Computed values

With r2SCAN meta-GGA, we obtain for La3Pd4Si4 [Immm] a density of 7.03 g/cm³, an energy above competing phases of 0 meV/atom, a cohesive energy of 5.25 eV/atom and a states at Fermi level of 0.68 per eV per atom.

With r2SCANh, we obtain for calcium titanium niobium nitride (Ca$_{32}$Ti$_{7}$NbN$_{32}$) [P1] a calculated band gap of 0.63 eV.

Calculations on intermetallic Cr$_{3}$Ni$_{12}$Zn [P4/mmm] with r2SCAN meta-GGA yield a volume of 11.0 Å³/atom.

With r2SCAN meta-GGA, we obtain for titanium iron cobalt antimonide (Ti$_{2}$FeCoSb$_{2}$) [R3m] a calculated band gap of 0.00 eV.

With r2SCAN meta-GGA, we obtain for intermetallic PdAg$_{40}$Au$_{15}$ [P1] a shear modulus of 30 GPa and a Young's modulus of 83 GPa.

With r2SCAN+U, we obtain for SnV3O9 [Cc] a density of 3.28 g/cm³ and an energy above competing phases of 38 meV/atom.

Calculations on the intermetallic ScRhAl$_{5}$(112) surface [P4/mmm] with r2SCAN meta-GGA yield a surface energy of 1.56 J/m2.

With r2SCAN meta-GGA, we obtain for lithium barium tantalum oxide (LiBa$_{4}$Ta$_{3}$O$_{12}$) [Im-3m] an elongation of the equilibrium shape of 1, a flatness of the equilibrium shape of 1 and a sphericity of the equilibrium shape of 0.96.

With r2SCAN meta-GGA, we obtain for strontium erbium oxide (SrEr$_{2}$O$_{4}$) [Pnma] a shear modulus of 74 GPa and a Young's modulus of 188 GPa.

Calculations on scandium indium selenide (ScInSe$_{3}$) [R3m] with r2SCAN+rVV10 yield a shear modulus of 20 GPa and a Young's modulus of 50 GPa.

With HSE06 hybrid DFT, we obtain for ZnAl$_{2}$GeN$_{4}$ [Pmn2$_{1}$] a strongest Raman line above 50 cm⁻¹ in HSE06 of 774 cm⁻¹, a scattering efficiency of the strongest Raman line above 50 cm⁻¹ in HSE06 of 35.0 10⁻⁹ per cm and steradian, a scattering efficiency of all the Raman lines above 50 cm⁻¹, longitudinal ones aside, in HSE06 of 165.5 10⁻⁹ per cm and steradian, a share of the strongest Raman line in the spectrum's area, in HSE06 of 21 % and a highest vibration at Γ, without the longitudinal shift, in HSE06 of 808 cm⁻¹.

With r2SCAN+rVV10, we obtain for SnTeS [P21/c] a binding energy of a hydrogen-like donor of 78.1 meV, an orbital radius of a hydrogen-like donor of 9.0 Å and a static permittivity that screens a point charge of 10.2.

With r2SCAN meta-GGA, we obtain for ZrOsAl [Amm2] (remark: the magnetic order is undecided) a largest atomic moment of 0.52 μB, a magnetisation of 0.09 T, a size of the spin polarisation at Fermi level of 2 % and a lead of parallel spins over the best other order of 0.0 meV per magnetic atom.

Calculations on the (112) face of manganese nickel germanide (Mn$_{2}$Ni$_{5}$Ge) [P4/mmm] with BEEF-vdW, on RPBE's structures yield an adsorption energy of O by BEEF-vdW of 0.86 eV.

With r2SCAN meta-GGA, we obtain for BaAg2HgF6 [Cmmm] a volume of 18.8 Å³/atom.

With r2SCAN meta-GGA, we obtain for zirconium niobium arsenide (ZrNbAs) [Pnma] a shear modulus of 93 GPa and a Young's modulus of 235 GPa.

With r2SCAN+rVV10, we obtain for the tetragonal yttrium disilicide(107) surface a work function of 3.93 eV. Measurements on YSi2 (phase not stated) find a work function of 3 eV.

With r2SCAN meta-GGA, we obtain for the (001) face of tantalum gallium boride (Ta$_{4}$GaB) [P4/nbm] a surface energy of 2.66 J/m2.

With r2SCAN meta-GGA, we obtain for the (102) face of calcium samarium iron sulfide (CaSm$_{2}$FeS$_{5}$) [I4/mcm] (remark: 4f levels left out) an ionization energy of 4.60 eV.

Calculations on the (40-1) face of bismuth cobalt indium oxide (Bi$_{12}$CoIn$_{3}$O$_{28}$) [C2] (non-spin-polarized) with r2SCAN meta-GGA (remark: may be polar) yield a surface energy of 0.71 J/m2.

With r2SCAN meta-GGA, we obtain for the (010) face of cesium dysprosium zinc oxide (CsDyZnO$_{3}$) [Cmcm] a surface energy of 0.33 J/m2.

With r2SCAN meta-GGA, we obtain for the cadmium aluminum selenide(100) surface [Fd-3m] a surface energy of 0.45 J/m2.

Calculations on copper beryllium indium sulfide (CuBe$_{2}$InS$_{4}$) [I-42m] with r2SCAN meta-GGA yield a density of 3.83 g/cm³, an energy above competing phases of 53 meV/atom and a cohesive energy of 4.09 eV/atom.

With GLLB-SC, we obtain for Mg2CdSe3 [Cc] a calculated excess of the least direct gap over the band gap in GLLB-SC of 0.00 eV.